gaseous VCpF⁺, triplet, cation of: (cyclopentadienyl)fluorovanadium / B2GP-PLYP-D3(BJ)//ωB97X-D3(BJ) (remark: the singlet is spin-contaminated, so the true gap is probably about twice this) / singlet–triplet electronic energy gap (E_S − E_T) 0.34 eV
gaseous Co(NH2)(cod), name: amido(1,5-cyclooctadiene)cobalt / PBE0-D3(BJ)//ωB97X-D3(BJ) (remark: the singlet is spin-contaminated, so the true gap may differ much) / singlet–triplet electronic energy gap (E_S − E_T) 0.44 eV